Simulation summary

Calculations on diiodine pentoxide [P2_1/c] (-3% isotropic strain within the (010) plane) with DFT-PBEsol yield a hole mass (harmonic mean over directions) of 2.219 m_e, an energy relative to the unstrained cell of 5.473 meV/atom and a mean in-plane stress, positive in tension of -2.066 GPa. Calculations on Ga2Al2BP5 [R3m] (-3% axial strain in the [11-20] direction) with DFT-r2SCAN yield a hole mass (harmonic mean over directions) of 0.299 m_e. Calculations on ScGe2SbSe5 [P3m1] with DFT-r2SCAN yield a hole mass (harmonic mean over directions) of 0.434 m_e. Calculations on Ge2HfTiO6 [Fm-3m] with DFT-PBEsol (remark: doubtful) yield a hole mass (harmonic mean over directions) of 1.528 m_e. Calculations on potassium fluoride [Fm-3m] with MS2 (remark: doubtful) yield a hole mass (harmonic mean over directions) of 2.972 m_e. Calculations on a sheet of HfSnSeS3 (uniaxial ΔL/L0 = -0.8% along the in-plane direction orthogonal to a shortest lattice vector) with revPBE (remark: doubtful: the gap is so narrow that the bands may be inverted) yield a hole mass (harmonic mean over directions) of 0.413 m_e. With revPBE+D3(BJ), we obtain for the magnesium tin oxide MgSnO2 [P2_1/m] (-0.5% axial strain in the [010] direction) a hole mass (harmonic mean over directions) of 1.145 m_e, an energy relative to the unstrained cell of 0.097 meV/atom and a uniaxial stress, positive in tension of -0.299 GPa. With DFT-PBEsol, we obtain for the magnesium indium aluminum oxide MgInAlO4 [R3m] a hole mass (harmonic mean over directions) of 2.477 m_e, a shear modulus (Hill average) of 66.67 GPa, a Young's modulus (Hill average) of 175.6 GPa, an elastic constant C11 of 245.5 GPa and an elastic constant C12 of 125.3 GPa. With LDA+U, we obtain for Cu2InGaO4 [P-3m1] a hole mass (harmonic mean over directions) of 2.049 m_e. Calculations on the hafnium zirconium oxide HfZr2O6 [I4/mmm] (external pressure of 12 GPa) with DFT-PBEsol (remark: doubtful) yield a hole mass (harmonic mean over directions) of 0.699 m_e. Calculations on Mg6SSe5 [R3] with optB88-vdW yield a hole mass (harmonic mean over directions) of 0.665 m_e. With DFT-PBEsol, we obtain for CsSnI2Br perovskite [P4/mmm] (remark: doubtful: the gap is so narrow that the bands may be inverted) a hole mass (harmonic mean over directions) of 0.029 m_e. Calculations on the barium zirconium titanium oxide Ba2ZrTiO6 [P4/mmm] (+2.4% axial strain in the [110] direction) with DFT-PBE yield a hole mass (harmonic mean over directions) of 1.312 m_e, an energy relative to the unstrained cell of 5.814 meV/atom and a uniaxial stress, positive in tension of 5.561 GPa. Calculations on the hafnium platinum sulfide HfPtS4 [P2/m] with PBE+D3(BJ) yield a hole mass (harmonic mean over directions) of 0.574 m_e. Calculations on Mo4SSeTe6 [Pm] with r2SCAN+D3(BJ) yield a hole mass (harmonic mean over directions) of 1.351 m_e. With DFT-r2SCAN, we obtain for the titanium ruthenium oxide TiRuO3 [R3c] a hole mass (harmonic mean over directions) of 1.104 m_e. Calculations on In2Ga3N5 [C2] (-3% uniaxial strain along [010], other dimensions held) with DFT-PBEsol yield a hole mass (harmonic mean over directions) of 0.214 m_e and an energy relative to the unstrained cell of 9.116 meV/atom. With DFT-r2SCAN, we obtain for Mg5ZnO6 [P31m] (+1% biaxial strain in the (10-10) plane) a hole mass (harmonic mean over directions) of 1.402 m_e, an energy relative to the unstrained cell of 1.208 meV/atom and a mean in-plane stress, positive in tension of 1.812 GPa. With GFN1-xTB (tight binding), we obtain for B2NP [Cm] (+1.5% biaxial strain in the (001) plane) a hole mass (harmonic mean over directions) of 0.462 m_e, an energy relative to the unstrained cell of 6.070 meV/atom and a mean in-plane stress, positive in tension of 7.108 GPa. Calculations on Ba10P5ClBr4 [R-3m] with RPBE yield a hole mass (harmonic mean over directions) of 1.840 m_e. With DFT (LDA), we obtain for Ge2ZrTiO6 [Fm-3m] (remark: doubtful) a hole mass (harmonic mean over directions) of 1.535 m_e. With SCAN, we obtain for NaCl-type calcium selenide (+1.5% [110] uniaxial strain, lateral dimensions fixed) a hole mass (harmonic mean over directions) of 0.432 m_e, an energy relative to the unstrained cell of 1.963 meV/atom and a uniaxial stress, positive in tension of 1.561 GPa. With DFT-PBEsol, we obtain for the barium strontium titanium oxide BaSr2Ti3O9 [P-3m1] (+0.5% isotropic strain within the (0001) plane) a hole mass (harmonic mean over directions) of 1.131 m_e, an energy relative to the unstrained cell of 0.601 meV/atom and a mean in-plane stress, positive in tension of 1.861 GPa. With DFT (LDA), we obtain for Cd3ZnTe2Se2 [Cmm2] (+1.5% axial strain in the [010] direction) a hole mass (harmonic mean over directions) of 0.124 m_e, an energy relative to the unstrained cell of 0.966 meV/atom and a uniaxial stress, positive in tension of 0.769 GPa.